Simulation summary

V$_{2}$Si$_{3}$C$_{5}$ in P3m1, neutral C-on-Si antisite ($\mathrm{C_{Si}}$) (site 3 of 3), 40 atoms per supercell, pure elements as reference | r2SCAN (remark: doubtful: it includes the strain energy of another functional's geometry) | energy of formation 4.34 eV
Mg2GaAl3O8 in R-3m, neutral Ga-on-Mg antisite, 28-atom cell, from the pure elements | PBEsol | energy of formation 4.13 eV
fct CoPt, neutral vacancy on the Co sublattice ($\mathrm{V_{Co}}$), 32-atom simulation cell, Co-rich chemical potentials | PBEsol | energy of formation 1.42 eV
wurtzite silicon carbide, neutral vacancy on the Si sublattice ($\mathrm{V_{Si}}$), 36-atom simulation cell, Si-rich chemical potentials | SCAN (remark: doubtful: it includes the strain energy of another functional's geometry) | energy of formation 7.65 eV
ordered TaW$_{0.5}$Mo$_{0.5}$P$_{2}$ in Amm2, neutral vacancy on the Ta sublattice ($\mathrm{V_{Ta}}$) (site 1 of 2), 24 atoms per supercell, pure elements as reference | PBEsol | energy of formation 3.53 eV
AlNbO$_{4}$ (aluminum niobate) in Pbcn, neutral vacancy on the O sublattice ($\mathrm{V_{O}}$) (next to 1 Al and 2 Nb), 48 atoms per supercell, pure elements as reference | MACE-MPA-0 (machine-learned potential) | energy of formation 3.24 eV
HfGeTe$_{4}$ in Cmc2$_{1}$, neutral native Ge interstitial ($\mathrm{Ge_{i}}$), 36 atoms per supercell, pure elements as reference | PBE+D3(BJ) (remark: doubtful) | energy of formation 1.81 eV
ordered WGe$_{0.75}$Si$_{1.25}$ in Amm2, neutral vacancy on the Si sublattice ($\mathrm{V_{Si}}$) (next to 1 Ge, 4 Si and 5 W), 24 atoms per supercell, pure elements as reference | PBEsol | energy of formation 2.71 eV
Ge3Si13 in Cm, neutral H interstitial, 32-atom cell, Ge-rich | PBE (remark: doubtful: it includes the strain energy of another functional's geometry) | energy of formation 1.51 eV
ordered Si$_{0.5}$Ge$_{0.5}$ in I$\bar{4}$m2, neutral vacancy on the Ge sublattice ($\mathrm{V_{Ge}}$) (next to 4 Ge), 30-atom simulation cell, Si-rich chemical potentials | PBE (remark: doubtful: it includes the strain energy of another functional's geometry) | energy of formation 2.17 eV
ordered Mg$_{0.5}$Zn$_{0.5}$O in R3m, neutral vacancy on the O sublattice ($\mathrm{V_{O}}$) (next to 1 Mg and 3 Zn), biaxial ε$_{∥}$ = +3% in (0001) ({111} in cubic indices), 28 atoms/cell, μ$_{i}$ from the pure elements | SevenNet-l3i5 (machine-learned potential) | energy of formation 4.74 eV
t-tellurium, neutral vacancy ($\mathrm{V_{Te}}$), 27 atoms per supercell, pure elements as reference | MACE-MPA-0 (machine-learned potential) (remark: doubtful: it relaxed to a cell whose proportions differ from the given one's by over 8%) | energy of formation 0.24 eV [experiment: Te (P3121): vacancy formation energy 0.8 eV (single crystal, approximate, from quenched-in acceptor concentration attributed to vacancies, quenching)]